* monoclinic zirconium dioxide, Ni on the Zr site, charge +2, spin 1, about C1 symmetry, nucleus: Ni with 6 O at 1.84 to 2.00 Å, part of the defect, 1.92 Å from the atom with the most spin: HSE (remark: transition-metal guests' couplings missed their lab check; a lower, rearranged state exists; much of the isotropic part may be the PAW potential's error; the orbital term is left out, and may be large) nickel-61 hyperfine coupling tensor eigenvalue closest to zero 8.01 MHz, intermediate-magnitude principal value of the ⁶¹Ni hyperfine tensor 9.00 MHz, ⁶¹Ni principal hyperfine coupling constant (largest in magnitude) 10.9 MHz, core spin-polarization part of the ⁶¹Ni Fermi contact interaction -2.27 MHz